{"formula": "SiF adlayer on the Ir(100) surface", "case": "simulation cell of 1.19 nm² in the surface plane", "xc": "r2SCAN+rVV10//rev-vdW-DF2", "average formation energy per adsorbate at a coverage of 11.8 nm⁻², relative to gas-phase HF, SiH4 and H2 [eV]": -3.72}
{"formula": "the gas-phase ligand exchange Zr(CH3)F3 + Al(CH3)3 → Zr(CH3)2F2 + Al(CH3)2F", "xc": "CCSD(T)//ωB97X-D3(BJ)", "remark": "not checked against measurements", "ΔH of reaction at 298 K [kJ/mol]": 23.4}
{"formula": "polar orthorhombic Hf0.5Zr0.5O2 (space group Pca2₁)", "case": "biaxially strained (-3%) (011) film, single Hf16Zr16O64 SQS, coherent polarization reversal, O-crossing path through Pbcm (cation planes traversed)", "xc": "HSE06 on r2SCAN+rVV10 geometries", "remark": "not checked against measurements", "transition-state energy for polarization switching, relative to the initial polar state [meV per formula unit]": 154.9}
{"formula": "diffusion of the pair of substitutional S and a vacancy on Sc sites in bulk Al3Sc", "xc": "PBEsol", "remark": "the same calculation in r2SCAN missed its lab check; a path might leave an antisite behind", "energy barrier for migration [eV]": 2.90}